First-principles data

Crystal & Symmetry & System & Method & Remark & Thermopower S with 1e+18 carriers/cm³ at 300 K [μV/K] & Thermopower S with 1e+19 carriers/cm³ at 300 K [μV/K] & Thermopower S with 1e+20 carriers/cm³ at 300 K [μV/K] & Thermopower S with 1e+21 carriers/cm³ at 300 K [μV/K] \\
\hline
ZnSr2AsP & Cmc2_1 & electrons in the conduction band & r²SCAN + SOC & - & -326 & -174 & -81 & -37 \\
Au2SrGeSe4 & I222 & electrons in the conduction band & r²SCAN + SOC & The undoped crystal's own electrons and holes change the coefficient by 10 μV/K or more up to 10¹⁸ per cm³ at 900 K, and the second set's often at heavier doping and lower temperature too. Those values hang on the gap, and on giving electrons and holes the same relaxation time. r2SCAN usually makes a gap too narrow. HSE06 gives these bands a gap of 1.11 eV & -411 & -223 & -87 & -47 \\
Rb2TeSe2 & Cmc2_1 & valence-band holes & HSE06 + SOC & - & 570 & 374 & 193 & 63 \\
calcium pyrovanadate & C2/m & electrons in the conduction band & HSE06 + SOC & - & -674 & -476 & -279 & -105 \\
Nb3SnS6 & P6_3/mcm & electrons in the conduction band & HSE06 + SOC & - & 10 & 10 & 10 & 14 \\
beta′-molybdenum trioxide & P2_1/c & electrons in the conduction band & r²SCAN + SOC & - & -563 & -368 & -189 & -40 \\
scheelite-type sodium perrhenate & - & valence-band holes & r²SCAN + SOC & - & 696 & 499 & 310 & 162 \\
NbBaO3 & P6_3/mmc & valence-band holes & HSE06 + SOC & - & 552 & 354 & 166 & 43 \\